Computed values

Within r²SCAN, H_i at the Σ3 (111)[1-10] STGB in CsCl-type NiAl (lowest-energy interstitial site, one solute atom per 0.57 nm²) (remark: not checked against measurements) is found to have a segregation energy from an interstitial site in bulk NiAl (negative if bound) of -0.66 eV.